When BaCoCu2O4 in P4/mmm is calculated with HSE06 hybrid DFT (remark: doubtful: the cells may be in different spin or electronic states, so their differences needn't come from the stated change), the electronic DOS in a window of about ±0.2 eV centered on the Fermi energy is 0.108 states/eV per atom, the spin polarization ratio near the Fermi energy is -91.47 % and the largest on-site spin moment is 1.779 μ_B. When AlSnTi4 in C2/m is calculated with r2SCAN-L, the electronic DOS in a window of about ±0.2 eV centered on the Fermi energy is 0.683 states/eV per atom. When CaGe2Sc in Amm2 (cell parameters taken from YScGe2) is calculated with MS-B86bl, the electronic DOS in a window of about ±0.2 eV centered on the Fermi energy is 0.568 states/eV per atom and the average Fermi velocity is 3.835 10⁵ m/s. We ran LDA (VWN) on AgHfPd2 in I4/mmm and found that its electronic DOS in a window of about ±0.2 eV centered on the Fermi energy is 0.368 states/eV per atom and its average Fermi velocity is 5.538 10⁵ m/s.